oxygen-vacancy–fluorine complex near the interface of an amorphous Al2O3 film on amorphous SiO2, at a depth of 2.1 Å in amorphous Al2O3 from interface 1 by r2SCAN (remark: one site in one model; the glass itself may hold the carrier; includes a wider rearrangement of the stack; the same calculation in HSE06 missed its lab check) => (+1/-1) charge transition level above the VBM of amorphous Al2O3 3.75 eV
interface-adjacent As vacancy in the Al2O3/In0.5Ga0.5As(001) heterostructure with a cation-terminated In0.5Ga0.5As surface, distance into In0.5Ga0.5As from interface 1 of 4.9 Å, interface 1 being the upper (001) face of In0.5Ga0.5As with cation termination, against Al2O3, neighbours 2 Ga + 2 In by HSE06 (remark: one site in one model; one charge is only metastable; includes a wider rearrangement of the stack; this method missed its lab check) => (-1/-2) charge transition level above the VBM of amorphous Al2O3 3.56 eV, (-1/-2) charge transition level below the CBM of amorphous Al2O3 1.88 eV